Simulation summary

At the TASK level, Zn on Si's site near the interface of amorphous SiO2 on amorphous InGaZnO4 (1.1 Å into the amorphous SiO2 from interface 1, at a site bonded to 4 O) (remark: one site in one model; one charge is only metastable; involves a charge at which the stack's own anions bond to each other; not converged with the cell's size; the same calculation in HSE06 missed its lab check) shows a (+2/+1) charge transition level above the VBM of amorphous InGaZnO$_4$ of -0.99 eV.

At the HSE06 on r2SCAN geometries level, sulfur-doped cubic BN (space group F-43m), 3.12% N-site substitution, 2.7×10²¹ cm⁻³ (periodic dopants in the neutral charge state, lattice vectors of the r2SCAN-relaxed undoped host, spin-orbit effects omitted) (remark: not checked against measurements) shows a zone-folding-corrected Fermi velocity ratio v$_F$(doped)/v$_F$(undoped band) of 0.99, a retained spectral weight (unfolded band, Fermi surface) of 96 %, a S-projected weight of the band at E$_F$ of 7.7 % and a fraction of the band on the replaced host atom prior to doping, at the Fermi surface of 1.3 %.